## Mg₁₄CuCaO₁₆ (Pmmm), (001)-oriented surface
r2SCAN+U+rVV10 results
specific surface energy: 1.00 J/m2